Simulation summary

crystal & space group & case & functional & remark & result \\
\hline
CoNiCuAl & F-43m & - & DFT (r2SCAN) & not the ground state & average DOS within approximately ±0.2 eV of the Fermi level 0.737 states/eV per atom; average Fermi velocity 4.490 10⁵ m/s; degree of spin polarisation around EF -54.28 %; largest atomic spin magnetic moment 1.643 μ_B \\
MoSe2 & - & atomically thin sheet & DFT-PBEsol & - & calculated min. direct gap 1.592 eV \\